DFT results

compound	space group	system	method	ΔM_tot [μB]
Y₂Co(SO₄)₂(TeO₃)₂	P-1, triclinic	neutral yttrium monovacancy, Y-rich regime	r²SCAN+U	3
FeSbO2F2	C2/c	neutral Sb vacancy, Sb-rich	r²SCAN+U	1